HSE06 run on TiSiC2 [R3m, rhombohedral] finished: E_f = -0.2 eV atom⁻¹